First-principles data

[VASP (PBE-D3)] AlPO4 (framework type CAN) at T = 350 K and p = 2.5 bar, SF6/N2 mixture with 10% SF6, desorption pressure 0.02 bar: proportion of the adsorbed gas released = 21.0 %